Formula  Symmetry  Functional  Remark  Result
Rh(111) on MgTiO3(0001) (ilmenite structure)  -  r2SCAN+rVV10  this method failed a lab check: a work of adhesion's change between two substrates  interfacial cleavage energy 1.02 J/m²; work of adhesion W_ad (at most 2γ_metal) 1.02 J/m²; equilibrium wetting angle θ_eq 128 degrees
Pbcm CaNb2O4(100) on Fm-3m NaBr(100)  -  r2SCAN+rVV10 with HSE06 band edges  -  ΔE_v (CaNb₂O₄ relative to NaBr) 4.01 eV; ΔE_c (CaNb₂O₄ relative to NaBr) 0.764 eV
CaNb/a-HfO₂  -  r²SCAN  a learned potential made the glass; this method failed a lab check: effective work function on HfO₂  EWF 3.24 eV
rhombohedral MgTiO₃(101̄4)/cubic GeTe(110) heterojunction  -  r2SCAN+rVV10 with HSE06 band edges  -  ΔE_v (MgTiO₃ relative to GeTe) -4.08 eV; ΔE_c (MgTiO₃ relative to GeTe) 0.902 eV
orthorhombic InGaN₂(100) [wurtzite (11-20)]/perovskite CaSnO₃(010) heterojunction  -  r2SCAN+rVV10 with HSE06 band edges  -  ΔE_v (InGaN₂ relative to CaSnO₃) 1.75 eV; ΔE_c (InGaN₂ relative to CaSnO₃) -0.867 eV
Ta₂ScC₃  P3̄m1  r²SCAN  -  atomic volume 11.5 Å³/atom
orthorhombic Sr₃P₄(010) with a TiO₂(100) (P4₂/mnm) overlayer  -  r2SCAN+rVV10  -  work of separation (WoS) 0.777 J/m²; closest atomic contact across the interface 2.38 Å; interfacial dipole energy 2.29 eV
interface of InP₀.₅₆₂₅Sb₀.₄₃₇₅ with In₀.₅Al₀.₅Sb, coherently strained to (001)-oriented In₀.₁₂₅Al₀.₈₇₅Sb  -  HSE06 + SOC  -  ΔE_c (In₀.₅Al₀.₅Sb relative to InP₀.₅₆₂₅Sb₀.₄₃₇₅) 0.858 eV; ΔE_v (InP₀.₅₆₂₅Sb₀.₄₃₇₅ relative to In₀.₅Al₀.₅Sb) -0.246 eV; calculated bandgap of InP₀.₅₆₂₅Sb₀.₄₃₇₅ 0.455 eV; calculated bandgap of In₀.₅Al₀.₅Sb 1.07 eV